Simulation summary

crystal & symmetry & system & functional & remark & E_form [eV per atom] \\
\hline
hexagonal NbVN2 & P-6m2 & - & GGA-PBE & - & -1.12 \\
GaAlO3 & R3m & - & PBE+D3 & doubtful: it includes the strain energy of another functional's geometry & -2.33 \\
Co2GeSi & P21 & - & GGA-PBEsol & doubtful: it includes the strain energy of another functional's geometry & -0.49 \\
monoclinic WMo2S6 & Cm & - & DFT-LDA & doubtful: it includes the strain energy of another functional's geometry & -1.08 \\
monoclinic ordered TiSi0.5Ge1.5 & C2 & - & DFT-LDA & - & -0.51 \\
monoclinic ordered Sn0.5Ge0.5Se0.5Te0.25S0.25 & Pm & - & rVV10 & - & -0.32 \\
monoclinic ordered YSc0.5In0.5GaN3 & Cm & - & PET-OMat-S (machine-learned potential) & - & -0.82 \\
tetragonal SrPd2As2 & I4/mmm & - & SevenNet-0 (machine-learned potential) & - & -0.79 \\
GaAl4Sb5 & Imm2 & - & LAK & doubtful: it includes the strain energy of another functional's geometry & -0.24 \\
GaAlSbAs & R3m & - & WC & doubtful: it includes the strain energy of another functional's geometry & -0.24 \\
rhombohedral NaAg3Sb4Se7S & R3m & - & PW91 & doubtful: it includes the strain energy of another functional's geometry & -0.29 \\
monoclinic ordered W0.5Mo0.5SeTe & Pm & 2D sheet, 1-layer-thick film & PET-MAD-S 1.6 (machine-learned potential) & doubtful: it includes the strain energy of another functional's geometry & -0.41 \\
monoclinic GaNbS2Se2 & Pm & - & SevenNet-l3i5+D3(BJ) (machine-learned potential) & - & -0.69 \\
monoclinic NbMoS4 & Cm & - & revPBE & doubtful: it includes the strain energy of another functional's geometry & -0.84 \\
Ca2ZrHfO6 & R3m & - & MACE-MPA-0 (machine-learned potential) & - & -3.37 \\
tetragonal LiAgO & I4/mmm & - & GGA-PBE & - & -1.03 \\
TaMoC2 & P-6m2 & - & r²SCAN & - & -0.26 \\
cubic ordered BaZr0.5Ti0.5O3 & Fm-3m & - & PW91 & - & -3.47 \\
Sn3SiO8 & C2/m & - & WC & - & -1.92 \\
tetragonal Zr5CN4 & I4/mmm & - & SevenNet-l3i5 (machine-learned potential) & - & -1.57 \\
monoclinic ordered Sn0.5Ge0.5S & Cm & - & r2SCAN+rVV10 & doubtful: it includes the strain energy of another functional's geometry & -0.35 \\
tetragonal LaCoSi & P4/nmm & - & vdW-DF-C09 & doubtful: it includes the strain energy of another functional's geometry & -0.69 \\
rhombohedral Al6P5As & R3 & - & PET-OMAD-S (machine-learned potential) & - & -0.54 \\
rhombohedral InScO3 & R3c & - & GGA-PBE & - & -2.52 \\